Simulation summary

CoNi2 [No. 139] (-0.5% biaxial strain in the (001) plane) was studied in LDA, where its density of states within about 0.2 eV of the Fermi energy equals 1.004 states/eV per atom, its ⟨v_F⟩ equals 3.397 10⁵ m/s, its degree of spin polarisation around E_F equals -69.34 % and its maximum spin magnetic moment on a single atom equals 1.772 μB.

V3Cu2 [No. 139] (at 6 GPa) was studied in r²SCAN, where its mean atomic volume equals 12.2 Å3/atom.

Within SevenNet-l3i5 (machine-learned potential), HfIr [P4/mmm] (remark: without LO-TO splitting) is found to have a highest Γ-point phonon frequency of 100 cm-1.

TaRu2Al [I-4m2] was studied in PBEsol+SOC, where its density of states within about 0.2 eV of the Fermi energy equals 0.552 states/eV per atom.

ordered Mg0.5Hg0.5O [No. 15] was studied in AM05, where its mean atomic volume equals 13.0 Å3/atom.

Within LDA, Ti2Si [No. 129] is found to have a mean atomic volume of 14.9 Å3/atom.

Within HSE06, MoV2 [I41/amd] is found to have a calculated band gap of 0.00 eV.

Within r²SCAN, Li3AuSe2 [R-3c] is found to have a calculated minimum direct energy gap of 2.717 eV.